NiSi [Pnma], dissolved Be, rich limits set by the pure elements or spontaneous vacancies, ignoring other compounds
functional: RPBE on r2SCAN geometries
remark: not checked against measurements
equilibrium activation energy of diffusion as an interstitial, from its most stable site (Ni-rich): 3.06 eV
equilibrium activation energy of diffusion as an interstitial, from its most stable site (Si-rich): 2.13 eV

TiN [No. 225], Re solute, rich limits from the elemental reference phases or the onset of spontaneous vacancy formation, neglecting secondary compound phases
functional: PBEsol on r2SCAN geometries
remark: not checked against measurements
equilibrium activation energy of diffusion as an interstitial, from its most stable site (Ti-rich): 8.91 eV
equilibrium activation energy of diffusion as an interstitial, from its most stable site (N-rich): 11.45 eV

V2N [No. 162], Mo solute, rich limits from the elemental reference phases or the onset of spontaneous vacancy formation, neglecting secondary compound phases
functional: RPBE on r2SCAN geometries
remark: not checked against measurements
equilibrium activation energy of diffusion as an interstitial, from its most stable site (V-rich): 6.24 eV
equilibrium activation energy of diffusion as an interstitial, from its most stable site (N-rich): 7.51 eV

TiC [No. 225], V solute, rich limits from the elemental reference phases or the onset of spontaneous vacancy formation, neglecting secondary compound phases
functional: RPBE on r2SCAN geometries
remark: not checked against measurements
equilibrium activation energy of diffusion as an interstitial, from its most stable site (Ti-rich): 7.96 eV
equilibrium activation energy of diffusion as an interstitial, from its most stable site (C-rich): 8.46 eV